## Pr2Ir2Ga (space group C2/c)
r²SCAN results
density: 11.18 g/cm³
energy above competing phases: -29 meV/atom
states at Fermi level: 0.54 per eV per atom

## Ru3PdGa4 (space group Pmmm, no. 47)
r²SCAN results
density: 10.45 g/cm³
energy above competing phases: 3 meV/atom
cohesive energy: 4.73 eV/atom
states at Fermi level: 0.31 per eV per atom

## SrPdSb (space group P-6m2, no. 187)
r²SCAN results
density: 6.40 g/cm³
energy above competing phases: -35 meV/atom
states at Fermi level: 0.50 per eV per atom

## chalcopyrite BeSiN2 (space group I-42d, no. 122)
r²SCAN results
calculated band gap: 4.2 eV